Simulation summary

- tetragonal Ga$_{2}$Ir$_{2}$La [I4/mmm]: vdW-DF-cx N(E) within ~0.4 eV of E$_{F}$ 0.457 states/eV per atom
- tetragonal Ga$_{4}$AuRh$_{3}$La$_{2}$ [P-4m2]: DFT-PBEsol N(E) within ~0.4 eV of E$_{F}$ 0.714 states/eV per atom
- monoclinic Zn$_{9}$Ca$_{2}$Sr [C2/m], Mg$_{Zn}$ (site 3 of 3), 1 in 27: r2SCAN+SOC N(E) within ~0.4 eV of E$_{F}$ 0.399 states/eV per atom
- Zr2Ti4VN7 [Imm2]: rMS-RPBEl N(E) within ~0.4 eV of E$_{F}$ 0.466 states/eV per atom
- A15 RhCr$_{3}$, Pt$_{Rh}$, 1 in 8: DFT (r2SCAN) N(E) within ~0.4 eV of E$_{F}$ 1.360 states/eV per atom
- cubic GaRhSb [F-43m], Si$_{Sb}$, 1 in 8: DFT-PBEsol N(E) within ~0.4 eV of E$_{F}$ 0.413 states/eV per atom
- RbWCl6 [R-3m]: DFT (LDA) (remark: doubtful: a missing or small moment may come from starting with too little spin, or none) N(E) within ~0.4 eV of E$_{F}$ 0.868 states/eV per atom
- tetragonal Pt$_{4}$GeSi [P4/mmm], Pt$_{Ge}^{×}$, 24-atom cell: DFT (r2SCAN) N(E) within ~0.4 eV of E$_{F}$ 0.369 states/eV per atom